{"compound": "MgTiPd2Bi2 intermetallic", "space_group": "I-42d, No. 122", "method": "r²SCAN shifted to the HSE06 gap+SOC", "refractive index at long wavelengths": 5.82, "electronic permittivity": 33.9, "refractive index at 589 nm": 4.04, "birefringence at long wavelengths": 0.207, "birefringence at 589 nm": 0.011, "onset of direct absorption at 1 per μm [eV]": 0.31}
{"compound": "Ga2 O9 P2 Rb2", "space_group": "P-1, No. 2", "method": "r²SCAN shifted to the HSE06 gap", "refractive index at long wavelengths": 1.57, "electronic permittivity": 2.46, "refractive index at 589 nm": 1.58, "birefringence at long wavelengths": 0.020, "birefringence at 589 nm": 0.021, "Abbe number": 69}
{"compound": "CsTl2PaBr8", "space_group": "P2/m", "method": "r²SCAN+rVV10 shifted to the HSE06 gap", "refractive index at long wavelengths": 1.96, "electronic permittivity": 3.85, "refractive index at 589 nm": 2.08, "birefringence at long wavelengths": 0.084, "birefringence at 589 nm": 0.132, "onset of direct absorption at 1 per μm [eV]": 2.49}
{"compound": "BiHg4Se2Cl5", "space_group": "P21/c", "method": "r²SCAN shifted to the HSE06 gap+SOC", "refractive index at long wavelengths": 2.38, "electronic permittivity": 5.64, "refractive index at 589 nm": 2.57, "birefringence at long wavelengths": 0.183, "birefringence at 589 nm": 0.242, "onset of direct absorption at 1 per μm [eV]": 2.76}
{"compound": "actinium aluminum osmium oxide AcAlOsO6", "space_group": "P312, No. 149", "method": "r²SCAN shifted to the HSE06 gap", "refractive index at long wavelengths": 2.33, "electronic permittivity": 5.44, "refractive index at 589 nm": 1.96, "birefringence at long wavelengths": 0.229, "birefringence at 589 nm": 0.716, "onset of direct absorption at 1 per μm [eV]": 1.56}
{"compound": "C2H5Li2NO6S", "space_group": "Pna21, No. 33", "method": "r²SCAN+rVV10 shifted to the HSE06 gap", "refractive index at long wavelengths": 1.57, "electronic permittivity": 2.46, "refractive index at 589 nm": 1.58, "birefringence at long wavelengths": 0.078, "birefringence at 589 nm": 0.083, "Abbe number": 76}
{"compound": "holmium tungsten boride HoWB4", "space_group": "Pbam, No. 55", "method": "r²SCAN shifted to the HSE06 gap", "refractive index at long wavelengths": 5.36, "electronic permittivity": 28.7, "refractive index at 589 nm": 3.81, "birefringence at long wavelengths": 0.443, "birefringence at 589 nm": 0.565, "onset of direct absorption at 1 per μm [eV]": 0.59}
{"compound": "strontium titanium oxide Sr2Ti6O13", "space_group": "C2/m, No. 12", "method": "r²SCAN+U shifted to the HSE06 gap", "refractive index at long wavelengths": 2.50, "electronic permittivity": 6.23, "refractive index at 589 nm": 2.00, "birefringence at long wavelengths": 0.451, "birefringence at 589 nm": 0.928, "onset of direct absorption at 1 per μm [eV]": 1.46}
{"compound": "Hf2V2O8(SO4)", "space_group": "Cc", "method": "r²SCAN shifted to the HSE06 gap", "refractive index at long wavelengths": 1.82, "electronic permittivity": 3.31, "refractive index at 589 nm": 1.87, "birefringence at long wavelengths": 0.029, "birefringence at 589 nm": 0.033, "Abbe number": 25}
{"compound": "calcium indium sulfide Ca2InS4", "space_group": "P-1, No. 2", "method": "r²SCAN shifted to the HSE06 gap", "refractive index at long wavelengths": 2.29, "electronic permittivity": 5.25, "refractive index at 589 nm": 2.42, "birefringence at long wavelengths": 0.042, "birefringence at 589 nm": 0.044, "onset of direct absorption at 1 per μm [eV]": 2.83}
{"compound": "calcium palladium oxide CaPdO3", "space_group": "Imma, No. 74", "method": "r²SCAN shifted to the HSE06 gap", "refractive index at long wavelengths": 3.25, "electronic permittivity": 10.5, "refractive index at 589 nm": 4.55, "birefringence at long wavelengths": 0.160, "birefringence at 589 nm": 0.623, "onset of direct absorption at 1 per μm [eV]": 1.82}
{"compound": "As2 Co1 Cu2 O8", "space_group": "P-1, No. 2", "method": "r²SCAN+U shifted to the HSE06 gap", "refractive index at long wavelengths": 1.90, "electronic permittivity": 3.60, "refractive index at 589 nm": 1.95, "birefringence at long wavelengths": 0.151, "birefringence at 589 nm": 0.187, "Abbe number": 22}
{"compound": "Na2SrPbF6", "space_group": "R3", "method": "r²SCAN shifted to the HSE06 gap+SOC", "refractive index at long wavelengths": 1.55, "electronic permittivity": 2.41, "refractive index at 589 nm": 1.57, "birefringence at long wavelengths": 0.007, "birefringence at 589 nm": 0.007, "Abbe number": 41}
{"compound": "thorium copper phosphide ThCu2P2", "space_group": "P-3m1, No. 164", "method": "r²SCAN shifted to the HSE06 gap", "refractive index at long wavelengths": 4.37, "electronic permittivity": 19.1, "refractive index at 589 nm": 4.32, "birefringence at long wavelengths": 0.254, "birefringence at 589 nm": 0.471, "onset of direct absorption at 1 per μm [eV]": 1.00}
{"compound": "V5W3O20", "space_group": "P1", "method": "r²SCAN+U shifted to the HSE06 gap", "refractive index at long wavelengths": 2.24, "electronic permittivity": 5.03, "refractive index at 589 nm": 2.41, "birefringence at long wavelengths": 0.169, "birefringence at 589 nm": 0.352, "onset of direct absorption at 1 per μm [eV]": 1.97}
{"compound": "Br1 La1 S1", "space_group": "P21/c, No. 14", "method": "r²SCAN+rVV10 shifted to the HSE06 gap", "refractive index at long wavelengths": 2.21, "electronic permittivity": 4.87, "refractive index at 589 nm": 2.30, "birefringence at long wavelengths": 0.095, "birefringence at 589 nm": 0.116, "Abbe number": 17}